DFT results

compound, symmetry, system, theory, result
lanthanum aluminum fluoride LaAlF6, Fm-3m, "ε_[110] = +2%, uniaxial", DD-RSH-CAM, theoretical electronic band gap 14.05 eV
AlGaS2Se, Cmc21, -, DD-r²SCANH, theoretical minimum vertical band gap 3.777 eV
lanthanum yttrium aluminum oxide LaY2Al3O9, Cm, -, MACE-MPA-0 (machine-learned potential), ΔHf -3.24 eV atom⁻¹
LaGe4C4, P-6m2, -, PET-OMAD-S (machine-learned potential), frequency of the lowest Γ-point optical mode (negative values denote imaginary frequencies) -240.0 1/cm